harmonic transition-state theory on RPBE//rev-vdW-DF2 predicts that the reaction Al(N(CH3)2)(CH3)* → Al(N(CH3)2)* + CH3* on Al-terminated γ-TiAl(110) (remark: only an estimate, as no saddle converged) has a log10 kf(200 °C) in s⁻¹ of 3.1, a log10 kf(300 °C) in s⁻¹ of 4.7, a log10 kf(400 °C) in s⁻¹ of 5.9 and a log₁₀(k_−1/s⁻¹), reverse step, per site with θ = 1 for each reacting adsorbate, T = 300 °C of 11.2. harmonic transition-state theory on optB88-vdW//rev-vdW-DF2 predicts that the reaction Ru(acac)(CO)* → Ru(acac)* + CO* on Ru(0001) (acac: acetylacetonate) (remark: the same calculation in rev-vdW-DF2 missed its lab check on barriers) has a log10 kf(200 °C) in s⁻¹ of 9.5, a log10 kf(300 °C) in s⁻¹ of 9.9, a log10 kf(400 °C) in s⁻¹ of 10.2 and a log₁₀(k_−1/s⁻¹), reverse step, per site with θ = 1 for each reacting adsorbate, T = 300 °C of 10.3. harmonic transition-state theory on rev-vdW-DF2 gives the dissociation of adsorbed CHCHO into adsorbed C₂H₂ and O on W(110) (remark: this method missed its lab check on barriers) a log10 kf(200 °C) in s⁻¹ of 11.2, a log10 kf(300 °C) in s⁻¹ of 11.5, a log10 kf(400 °C) in s⁻¹ of 11.7 and a log₁₀(k_−1/s⁻¹), reverse step, per site with θ = 1 for each reacting adsorbate, T = 300 °C of -11.6. harmonic transition-state theory on optB88-vdW//rev-vdW-DF2 gives the reaction HCOOH* → HCO* + OH* on Mo(110) precovered with 1.7 PhEt per nm² (1.75 nm² cell, PhEt: ethylbenzene) (remark: the same calculation in rev-vdW-DF2 missed its lab check on clean surfaces' barriers; the search may have missed a lower arrangement of the layer) a log10 kf(200 °C) in s⁻¹ of 10.0, a log10 kf(300 °C) in s⁻¹ of 10.6, a log10 kf(400 °C) in s⁻¹ of 11.1 and a log₁₀(k_−1/s⁻¹), reverse step, per site with θ = 1 for each reacting adsorbate, T = 300 °C of -1.9.